First-principles data

[DFT (r2SCAN)] CoNiV2Sb4 in P-3m1, No. 164, -0.75% isotropic strain within the (0001) plane: (0001) out-of-plane strain = 0.785 %
[hybrid DFT (HSE06)] CdZrF6 in Cmme, on the lattice of PbZrF6: threshold energy for strong absorption (10 per micrometer) = 6.987 eV, reflectance (589 nm) = 4.539 %, 589 nm refractive index = 1.542, k (589 nm) = 0.000, 193 nm refractive index = 1.798, k (193 nm) = 0.017
[PET-OMat-S (machine-learned potential)] Pd6NiGa in P4/mmm: formation enthalpy = -0.21 eV per atom
[DFT (r2SCAN)] Cd5SnS5Te in P3m1: calculated band gap = 0.24 eV
[DFT (LDA)] ordered Sr0.5Ca0.5Cu2O2 in I-4m2, No. 119: CBM effective mass = 0.45 mₑ
[hybrid DFT (HSE06)] AgHg2GaTe4 in I-42m, No. 121, -2.25% isotropic strain within the (001) plane: atomic volume = 32.5 Å^3/atom
[hybrid DFT (HSE06)] K2FeFCl4 in P4/mmm, No. 123 (remark: not the ground state): threshold energy for strong absorption (10 per micrometer) = 3.681 eV, reflectance (589 nm) = 7.162 %, 589 nm refractive index = 1.731, k (589 nm) = 0.000, 193 nm refractive index = 1.403, k (193 nm) = 0.265
[hybrid DFT (HSE06)] TiNiAl6 in C2/m, No. 12, C2/m configuration, 83% heteroatomic pairs: calculated band gap = 0.00 eV